First-principles data

Calculations on Mn2Fe2Co10NiPd (space group I4/mmm) (under biaxial strain of +2% in the (001) plane, other dimensions fixed) with DFT-PBEsol yield a calculated energy band gap of 0.0 eV.